We ran RPBE//rev-vdW-DF2 on the reaction Ru(dmpd)* → Ru* + dmpd* on Ru(10-15) precovered with 13.3 O per nm² (1.35 nm² cell, dmpd: 2,4-dimethylpentadienyl) (remark: this method puts whole depositions too far uphill; the layer rearranges into a higher form than its reference, and a lower one may exist; the search may have missed a lower arrangement of the layer) and found that its surface reaction energy ΔE, each adsorbate in its own cell is 1.44 eV.
When H<sub>2</sub>* → 2 H* on Si-terminated WSi<sub>2</sub>(112) (tetragonal phase) at 12.1 O nm⁻² precoverage (periodic surface cell of 1.24 square nanometres) is calculated with r2SCAN+rVV10//rev-vdW-DF2 (remark: not checked against measurements; the surface itself rearranges; the layer rearranges into a higher form than its reference, and a lower one may exist; may include a further rebuilding of the surface; the products may have a lower form, or attract), the surface reaction energy ΔE, each adsorbate in its own cell is -0.57 eV.
We ran HSE06-D3(BJ)//r2SCAN+rVV10 on the etch step SF4(g) → F (on 3 La) + SF3 (on 2 La and 1 O), with the surface's La-O formed (SF4 breaking its S-F bond) on bare (0001) face of hexagonal-phase La<sub>2</sub>O<sub>3</sub> (lateral cell size: 1.20 nm²) (remark: not checked against measurements) and found that its ΔE (separated reactants → product) is -1.89 eV.
When the elementary step Ni(CO)<sub>4</sub>* → Ni(CO)<sub>3</sub>* + CO* over the Si termination of NiSi<sub>2</sub>(111) covered by an additional 15.6 Si atoms per nm² (periodic surface cell of 1.15 square nanometres) is calculated with rev-vdW-DF2 (remark: this method puts whole depositions too far uphill), the surface reaction energy ΔE, each adsorbate in its own cell is 0.10 eV.
When the reaction B-O + HBr → B-Br + H-O of one molecule with one B-O bond in Si<sub>28</sub>B<sub>6</sub>P<sub>4</sub>O<sub>75</sub> glass (a borophosphosilicate with Si, B and P in the atomic proportions 14:3:2) (min. found across such bonds) is calculated with r2SCAN+rVV10 (remark: this method missed its lab check on reaction energies; the glass is a bond-switching model; the attacked bond doesn't fully break), the reaction energy relative to the gas-phase molecule and the pristine glass (negative = exothermic) is -0.33 eV.
We ran RPBE//rev-vdW-DF2 on CNH(a) → CN(a) + H(a) on NiSi(111)-Ni/Si (remark: not checked against measurements) and found that its surface reaction energy ΔE, each adsorbate in its own cell is -0.17 eV.
When the bond-breaking step Mo(PF<sub>3</sub>)<sub>2</sub>* → Mo(PF<sub>3</sub>)* + PF<sub>3</sub>* on the Mo/Si-terminated (110) slab of tetragonal MoSi<sub>2</sub> is calculated with rev-vdW-DF2 (remark: this method puts whole depositions too far uphill; a ligand is bound by another atom than usual), the surface reaction energy ΔE, each adsorbate in its own cell is -0.29 eV.
When the reaction Si2H6(g) → SiH3* + SiH3* (dissociative adsorption; SiH3 goes to the In atom and SiH3 to the As atom) at a threefold atom at the trench's edge and the dimer atom that it bears (bare In and bare As) on clean (001) surface of InAs in the β2(2×4) structure (2.96 nm² simulation cell) is calculated with HSE06-D3(BJ)//r2SCAN+rVV10 (remark: not checked against measurements; the path's product lies well above the lowest), the reaction energy ΔE, separated reactants → product is -0.12 eV.
When H<sub>2</sub>* dissociation to 2 H* on Rh(211) pre-covered with 7.5 O atoms/nm² (periodic surface cell of 1.07 square nanometres) is calculated with RPBE//rev-vdW-DF2 (remark: not checked against measurements), the surface reaction energy ΔE, each adsorbate in its own cell is -0.28 eV.
We ran r2SCAN+rVV10//rev-vdW-DF2 on the reaction TiCpCl3* + SiI3* → TiCpCl2* + SiClI3* on Si/Ti-terminated Ti5Si3(0001) (remark: this method puts whole depositions too far uphill; run without spin, with rev-vdW-DF2's change with spin added; the program warned about an electronic state; an adsorbate's ring lies on the surface, and has nearly left its metal; an adsorbed state has a lower form, perhaps behind a barrier; a pose with a barely broken bond is lower) and found that its surface reaction energy ΔE, each adsorbate in its own cell is 1.16 eV.
When Al(C<sub>2</sub>H<sub>5</sub>)Cl* → AlCl* + C<sub>2</sub>H<sub>5</sub>* on Al/Ru-terminated RuAl(110) is calculated with r2SCAN+rVV10//rev-vdW-DF2 (remark: this method puts whole depositions too far uphill; the slab's lower magnetic state isn't used), the surface reaction energy ΔE, each adsorbate in its own cell is -0.35 eV.
When the reaction O-H* + SiCl4 → O-SiCl3* + HCl (first ligand exchange) on hydroxylated wurtzite ZnO(0001), with 5.6 bridging OH per nm² (1.08 nm² cell) is calculated with HSE06-D3(BJ)//r2SCAN+rVV10 (remark: not checked against measurements; other bonds change too; the polar slab has an unscreened field), the reaction energy after byproduct desorption, relative to the separated reactants is -1.23 eV.
When the reaction C2H5* → H* + C2H4(g) (β-hydride elimination; the group's β H atom goes to a surface Sb atom that is three or more bonds from its site) at two bonded surface atoms (Ga-C2H5 and bare Sb) on otherwise clean GaSb(110) (1.58 nm² cell) is calculated with rev-vdW-DF2//r2SCAN+rVV10 (remark: not checked against measurements), the reaction energy to the separated products is 1.94 eV, the reaction energy including product desorption, at the best site found is 1.37 eV, the pre-desorption reaction energy (to adsorbed products) is 1.84 eV and the E<sub>des</sub> of the gaseous product is 0.10 eV.
We ran RPBE//r2SCAN+rVV10 on the ligand transfer F* + AlCl(CH3)2 → CH3* + AlFCl(CH3), which hands CH3 to a top Zr atom (originally bonded to 6 F; already with 1 CH3 in place of as many F) on β-ZrF<sub>4</sub>(100) slab (in-plane supercell area: 1.54 nm2) (remark: not checked against measurements; the product has a lower form) and found that its reaction energy ΔE = E(separated products) − E(separated reactants) is 1.15 eV and its desorption energy (E<sub>des</sub>) of the gas-phase product is 0.13 eV.
When the reaction CH<sub>2</sub>CCH(CH<sub>2</sub>)O* + O* → CH<sub>2</sub>CH(O)CCH* + OH* on the Ir(100) surface is calculated with r2SCAN+rVV10//rev-vdW-DF2 (remark: not checked against measurements), the surface reaction energy ΔE, each adsorbate in its own cell is -0.54 eV.
When ZrCpCl3* + AlH<sub>2</sub>* → ZrCpCl2* + AlH<sub>2</sub>Cl* on Al-terminated D0_23-ZrAl<sub>3</sub>(110) is calculated with r2SCAN+rVV10//rev-vdW-DF2 (remark: this method puts whole depositions too far uphill), the surface reaction energy ΔE, each adsorbate in its own cell is -0.73 eV.
When the reaction Al(N(CH3)2)2Cl* → Al(N(CH3)2)Cl* + N(CH3)2* on Al/Cu-terminated θ-CuAl2(101) is calculated with rev-vdW-DF2 (remark: this method puts whole depositions too far uphill), the surface reaction energy ΔE, each adsorbate in its own cell is 0.12 eV.
We ran HSE06-D3(BJ)//r2SCAN+rVV10 on the reaction N-H* + ScCp3 → N-Sc(C5H5)2* + CpH (first ligand exchange) on β-Si<sub>3</sub>N<sub>4</sub>(0001) functionalized with 6.0 NH<sub>2</sub> and 6.0 NH per square nanometer (computational cell spanning 1.50 nm^2) (remark: not checked against measurements) and found that its reaction energy after byproduct desorption, relative to the separated reactants is -0.06 eV, its ΔE from infinitely separated reactants to infinitely separated products for the best of the sites tested is -0.16 eV, its net energy change for adsorption plus surface reaction, starting from separated reactants and excluding product desorption is -0.47 eV and its desorption energy E<sub>des</sub> of the gaseous product is 0.41 eV.
We ran rev-vdW-DF2//r2SCAN+rVV10 on the reaction O-H* + (O)2Zr(C5H5)(NMe2)* → (O)3Zr(C5H5)* + HNMe2 (later ligand exchange; following O-H* + ZrCp(NMe2)3 → O-Zr(C5H5)(NMe2)2* + HNMe2 and then O-H* + O-Zr(C5H5)(NMe2)2* → (O)2Zr(C5H5)(NMe2)* + HNMe2; the grafted Zr is bonded to three O of the surface) on hydroxylated monoclinic HfO2(001), with 7.6 bridging OH per nm² (1.06 nm² cell) (remark: not checked against measurements) and found that its reaction energy to the separated products is 1.66 eV, its E<sub>rxn</sub> to the separated products, at the best site found is 0.44 eV, its energy of reaction to the adsorbed products, without desorption is 0.44 eV and its desorption energy E<sub>des</sub> of the gaseous product is 1.21 eV.
When the reaction TaCp2(NH)* + H* → TaCp(NH)* + CpH* on N-terminated ε-TaN(10-11) is calculated with rev-vdW-DF2 (remark: this method puts whole depositions too far uphill), the surface reaction energy ΔE, each adsorbate in its own cell is 0.05 eV.
When the reaction SiN(C(CH3)(NCH(CH3)2))(CH(CH3)2)* → iPr-amd* + Si* on Co/Si-terminated CoSi2(110) (iPr-amd: N,N'-diisopropylacetamidinate) is calculated with rev-vdW-DF2 (remark: not checked against measurements), the surface reaction energy ΔE, each adsorbate in its own cell is 0.33 eV.
We ran HSE06-D3(BJ)//r2SCAN+rVV10 on the ligand transfer O* + MoF6 → O-MoF5* + F*, which hands F to a top In atom (originally bonded to 5 O) on clean bixbyite In<sub>2</sub>O<sub>3</sub>(111) (in-plane supercell area: 1.78 nm2) (remark: not checked against measurements; a halogen has also taken the site of a surface O) and found that its energy change of reaction from isolated reactants to product, best site found is -3.64 eV.
When the reaction Si-C + CH3OH → Si-OCH3 + H-C of one molecule with one Si-C bond in hydrogenated amorphous silicon carbide (SiC:H) with 42% H (modelled as Si40C44H60) (at one 1.89 Å bond picked as typical, with the attacked Si bonded to 4 C, and the leaving C to 2 H and 2 Si at angles of 105°, 107° and 115° to the bond) is calculated with rev-vdW-DF2 on r2SCAN+rVV10 geometries (remark: the same calculation in r2SCAN+rVV10 missed its lab check on reaction energies; the glass is a bond-switching model; other bonds change too), the reaction energy relative to the gas-phase molecule and the pristine glass (negative = exothermic) is 1.35 eV.
We ran optB88-vdW//rev-vdW-DF2 on the reaction SiH4* → SiH3* + H* on Si-terminated IrSi(011) (axes b < a < c) precovered with 7.6 Si per nm² (1.57 nm² cell) (remark: not checked against measurements) and found that its surface reaction energy ΔE, each adsorbate in its own cell is -0.90 eV.
When the reaction Si-O + H2S → Si-SH + H-O of one molecule with one Si-O bond in p-OSG (SiCOH) with 2 CH3 per 3 Si (cell composition Si<sub>27</sub>C<sub>18</sub>O<sub>45</sub>H<sub>54</sub>) (single typical site: bond length 1.63 Å, Si under attack with 3 O and 1 C neighbors, departing O with 2 Si neighbors and a bond angle of 143°) is calculated with r2SCAN+rVV10 (remark: this method missed its lab check on reaction energies; the glass is a bond-switching model), the reaction energy relative to the gas-phase molecule and the pristine glass (negative = exothermic) is 0.74 eV.
When the reaction Si-H + H2 → Si-H + H2 of one molecule with one Si-H bond in silicon-rich amorphous SiN:H containing 13 at.% hydrogen (modeled as Si<sub>52</sub>N<sub>56</sub>H<sub>16</sub>) (local environment of one 1.48 Å bond selected for low product-state energy: target Si linked to 2 H and 2 N, outgoing H to 1 Si) is calculated with r2SCAN+rVV10 (remark: this method missed its lab check on reaction energies; the glass is a bond-switching model; an exchange, so it measures only a rearrangement of the glass), the E<sub>products</sub> − E<sub>reactants</sub> (free molecule and empty glass as reactants, byproduct removed to the gas phase) is 0.00 eV.
We ran rev-vdW-DF2 on r2SCAN+rVV10 geometries on the reaction Si-O + HCl → Si-Cl + H-O of one molecule with one Si-O bond in Hf<sub>2</sub>Si<sub>2</sub>O<sub>5</sub>N<sub>2</sub> (amorphous) (attack on Si bonded to 3 O and 1 N at one representative 1.7 Å bond, displacing O bonded to 2 Si and 1 Hf at 121° and 127° to the breaking bond) (remark: the same calculation in r2SCAN+rVV10 missed its lab check on reaction energies; a learned potential made the glass; other bonds change too; the search is unsure in glasses with a metal; the molecule splits at another bond first) and found that its reaction energy relative to the gas-phase molecule and the pristine glass (negative = exothermic) is 2.75 eV.
We ran RPBE//rev-vdW-DF2 on the reaction Si2H6* → 2 SiH3* on Si-terminated PtSi(011) (axes b < a < c) precovered with 3.8 CH3 per nm² (1.58 nm² cell) (remark: not checked against measurements) and found that its surface reaction energy ΔE, each adsorbate in its own cell is -1.27 eV.
We ran rev-vdW-DF2//r2SCAN+rVV10 on the reaction AlHMe2 → AlMe2* + H* (dissociative adsorption) on Co(0001) surface, no adsorbates or surface termination groups (0.84 nm² simulation cell) (remark: not checked against measurements) and found that its reaction energy ΔE, separated reactants → product is -2.23 eV and its product energy referenced to the separated reactants, at the energetically preferred site found is -2.22 eV.
When the reaction Si2H6* → 2 SiH3* on Ru/Si-terminated CsCl-type RuSi(110) precovered with 6.2 CO per nm² (0.97 nm² cell) is calculated with RPBE//rev-vdW-DF2 (remark: not checked against measurements; an adsorbate has partly split; an adsorbed state may be short-lived; it may split as it lands), the surface reaction energy ΔE, each adsorbate in its own cell is -1.48 eV.
We ran ωB97M-V//r2SCAN+rVV10 on the reaction CH3* + H* → CH4(g) (recombinative desorption) at the two atoms of one dimer (C-CH3 and C-H) on otherwise H-passivated diamond(001)-2×1 (1.01 nm² simulation cell) (remark: not checked against measurements) and found that its reaction energy to the separated products is 3.16 eV, its pre-desorption reaction energy (to adsorbed products) is 3.01 eV and its E<sub>des</sub> of the gaseous product is 0.16 eV.
We ran HSE06-D3(BJ)//r2SCAN+rVV10 on the reaction SiH(NMe2)3 → SiH(NMe2)2* + NMe2* (dissociative adsorption) on bare (0001) face of low quartz (SiO<sub>2</sub>) terminated by siloxane groups (computational cell spanning 1.44 nm^2) (remark: not checked against measurements; another bond may react more easily; may be largely strain) and found that its product energy relative to the isolated reactants is 2.87 eV.